First-principles data

HSE gives substitutional Ga on the Zr site in baddeleyite (ZrO2) (charge 0, spin 1/2, about C1 symmetry, nucleus: Zr with 7 O at 2.03 to 2.28 Å, 2.28 Å from the atom with the most spin) (remark: a lower, rearranged state exists; the isotropic part is numerically unsure by about 3 MHz; the isotropic part lacks core polarization) a ⁹¹Zr isotropic hyperfine coupling constant of 9.77 MHz.